First-principles data

θ-CuAl₂ (112)[11̄0] STGB containing Cu substituted for Al, 1.21 solute atoms per nm² by DFT (r2SCAN) (remark: may include another fault beside the boundary; a lower structure may exist) → nearest-neighbour Cu–Al spacing (minimum) 2.48 Å, min. Cu-Cu interatomic distance, d_min 2.49 Å, change in grain boundary normal expansion with respect to the clean boundary -0.05 Å